According to HSE06+D3(BJ), HfZrTaTe4Se2 in Cm has a ΔHf of -1.0 eV per atom.
At the MACE-MPA-0 (machine-learned potential) level, the (110) surface plane of Pd2Cu2Sn in #12 (10.1 Å thick film) shows a surface energy σ of 1.3 J/m².
According to DFT (PBEsol), a neutral Y interstitial in Y3NiIn3Si2 in P31m (27-atom cell, from the pure elements) has an E_f of 4.2 eV.
According to DFT (PBEsol), the (10-11) surface plane of Zr3O2 in #167 (6.9 Å thick film) has a surface energy σ of 1.9 J/m².
According to DFT (r2SCAN), a Pb-on-In substitution (PbIn) (6-fold site) in Pd2In3 in #164 (Pb doping level: 5.56%) has a D(E) averaged from about 0.4 eV below to about 0.4 eV above EF of 0.276 states/eV per atom.
At the HISS level, an As-on-P substitution (AsP) in BaHfP2O8 in #12 (1 in every 6 substituted) shows a calculated largest energy gap near the Fermi level of 7.751 eV and a calculated energy separation between the highest filled and lowest empty states of 7.751 eV.
At the DFT (r2SCAN) level, BaAlAs2O8 in #164 shows a D(E) averaged from about 0.4 eV below to about 0.4 eV above EF of 0.563 states/eV per atom, a GH of 32.68 GPa, a polycrystalline Young's modulus (Hill) of 85.71 GPa, an elastic stiffness c11 of 173.7 GPa, an elastic stiffness c12 of 90.07 GPa and an elastic stiffness c13 of 33.98 GPa.
According to DFT (r2SCAN), Zr3VO in #63 has an atomic volume of 17 Å³/atom.